DFT results

ωB97X-D3(BJ) predicts that gaseous IF2⁺ (singlet, cation of: iodine difluoride) has an ω_1 (harmonic, 3 modes in ascending order) of 237 cm^-1, an ω_2 (harmonic, 3 modes in ascending order) of 741 cm^-1 and an ω_3 (harmonic, 3 modes in ascending order) of 748 cm^-1.

DFT (r2SCAN) gives the O–Si complex (O_{i}–Si_{Hf}) in ZrHfO4 (space group Pc) (polar orthorhombic phase, Hf and Zr in alternate (001) planes, charge -2, on the O site with 2 Hf at 2.04 to 2.13 Å and 1 Zr at 2.17 Å and the O site with 2 Zr at 2.03 to 2.16 Å and 1 Hf at 2.13 Å, atom: Hf with 8 O at 2.05 to 2.34 Å, 2.2 Å from the defect) a Hf Bader charge q (ground state) of 2.65 e and a change in Hf Bader charge relative to the perfect crystal of -0.01 e.